Calculated properties

crystal  space group  system  functional  result
aluminium diboride  P6/mmm  face: (0 0 1)  r2SCAN+rVV10  area-weighted mean surface energy from the Wulff construction 1.71 J m-2; Wulff area fraction of the main facet family 45 %; Wulff shape flatness 1.46; elongation of the equilibrium crystal habit 1; degree of sphericity of the equilibrium crystal habit 0.93; nanoparticle formation energy (size 5 nm) 0.063 eV per atom
tetragonal indium(II) telluride  -  -  r2SCAN+rVV10  area-weighted mean surface energy from the Wulff construction 0.35 J m-2; Wulff area fraction of the main facet family 33 %; Wulff shape flatness 1; elongation of the equilibrium crystal habit 1.73; degree of sphericity of the equilibrium crystal habit 0.93; nanoparticle formation energy (size 5 nm) -0.280 eV per atom
vanadia  P4₂/m  -  r2SCAN+D4  area-weighted mean surface energy from the Wulff construction 0.34 J m-2; Wulff area fraction of the main facet family 72 %; Wulff shape flatness 1; elongation of the equilibrium crystal habit 2.41; degree of sphericity of the equilibrium crystal habit 0.80; nanoparticle formation energy (size 5 nm) -2.409 eV per atom
ScV₂O₄  P3₁21  -  r²SCAN  area-weighted mean surface energy from the Wulff construction 1.22 J m-2; Wulff shape flatness 1; elongation of the equilibrium crystal habit 1.01; nanoparticle formation energy (size 5 nm) -2.809 eV per atom